Within r2SCAN, hexagonal CoNiP is found to have a net spin moment of 0.00 Bohr magnetons per atom. the Ta-Pt compound Ta3Pt (space group Pm-3n) was studied in r2SCAN, where its net spin moment equals 0.00 Bohr magnetons per atom. Within r²SCAN+rVV10, Al2STe2 (space group C2221) is found to have a net spin moment of 0.00 Bohr magnetons per atom. Within r2SCAN, Ba3CuGe2Li3S12SiZn (space group P1) is found to have a net spin moment of 0.00 Bohr magnetons per atom. Within r²SCAN+rVV10, AcCuSeTe (space group P21/c) is found to have a net spin moment of 0.00 Bohr magnetons per atom. Sr7CuSn8O24 (strontium copper tin oxide) (space group P4mm) was studied in r²SCANh (remark: the magnetic order is undecided), where its net spin moment equals 0.03 Bohr magnetons per atom. Within r2SCAN, Sc4Zr9S24 (scandium zirconium sulfide) (space group C2/m) is found to have a net spin moment of 0.00 Bohr magnetons per atom. Within r2SCAN, K2AuAs (potassium gold arsenide) (space group Cmcm) is found to have a net spin moment of 0.00 Bohr magnetons per atom. Within r²SCAN+rVV10, K2BiS2 (space group P21/c) is found to have a net spin moment of 0.00 Bohr magnetons per atom. N11Si6Sm3 (space group P4bm) was studied in r2SCAN (remark: 4f moments left out), where its net spin moment equals 0.00 Bohr magnetons per atom. Within HSE06+D3, Ag2Cs3LiS2Te (space group P21/m) is found to have a net spin moment of 0.00 Bohr magnetons per atom. CaGeLi2Mg2Te2 (space group R-3m) was studied in r²SCAN+rVV10, where its net spin moment equals 0.00 Bohr magnetons per atom.